Task: estimate the r2SCAN+rVV10 result for K2Ga2As2O7 in Imm2, No. 44.
Answer: magnetic moment per atom 0.00 μB/atom